{"formula": "cubic diamond (C)", "case": "substitutional Mg, charge 0, spin 1, about C3v symmetry, nucleus: C with 3 C at 1.49 Å and 1 Mg at 1.83 Å, 3.02 Å from the atom with the most spin", "xc": "HSE06", "principal ¹³C hyperfine coupling constant of smallest magnitude [MHz]": -3.36, "¹³C hyperfine tensor eigenvalue with the second-largest absolute value [MHz]": -3.39, "principal ¹³C hyperfine coupling constant of largest magnitude [MHz]": -3.39, "core contribution to A_iso(¹³C) [MHz]": 0.02}
{"formula": "4H-SiC", "case": "carbon–silicon divacancy, 4H polytype, charge -1, spin 1/2, on the quasi-cubic site of C and the quasi-cubic site of Si, about Cs symmetry, nucleus: C with 3 Si at 1.82 to 1.84 Å, with the most spin", "xc": "HSE06", "principal ¹³C hyperfine coupling constant of smallest magnitude [MHz]": 62.2, "¹³C hyperfine tensor eigenvalue with the second-largest absolute value [MHz]": 62.2, "principal ¹³C hyperfine coupling constant of largest magnitude [MHz]": 226, "core contribution to A_iso(¹³C) [MHz]": -62.6}